Calculated properties

crystal & system & method & remark & result \\
\hline
water-induced In–As bond scission in aqueous In(OH)$_2$(H$_2$O)-AsH$_2$ (a molecular model of InAs) & hydrolysis in pure water, 4 additional explicit water molecules & ωB97M-V/SMD//B3LYP-D4 & this method missed its lab check; the metal has fewer neighbors than in many solids, so may react far more easily than its film; the metal may hold too few waters; ωB97M-V's barriers on metals are below measured ones & Gibbs energy barrier at 25 °C (largest rise from the reactants or any minimum reached first) 101.3 kJ/mol; log10 of the Eyring rate per bond in s⁻¹ (25 °C, in pure water) -5.0 \\
cleavage of Ge–O in Ge(GeH$_3$)$_3$–OGeH$_3$ by HCl (aq.), native Ge oxide cluster model & with 3 additional explicit waters, etchant as a preformed complex at 1 M, direct adduct-free alternative to the lowest pathway located & ωB97M-V/SMD//B3LYP-D4 & this method missed its lab check & Gibbs energy barrier at 25 °C (largest rise from the reactants or any minimum reached first) 26.1 kJ/mol \\